formula	space group	system	functional	remark	result
In3Zr9N10	P-3m1	-	r2SCAN	-	crystallographic density Dx 6.97 g/cm³; decomposition energy (negative if stable) 39 meV atom⁻¹; atomisation energy per atom 6.43 eV atom⁻¹; electronic density of states at the Fermi level N(EF) 0.32 per eV per atom
WMg3N4	I-43m	-	r2SCAN	-	G-modulus 127 GPa; Young's modulus E 309 GPa
Mg5Ni2ZnSb2Te4	R3m	(0001) surface	r2SCAN	on the first side of (0001), next to Ni	DFT-r2SCAN transition-state energy for bond cleavage in H2 -0.56 eV
NaLi2SF	P63/mmc	-	r²SCAN+rVV10	-	K0 43 GPa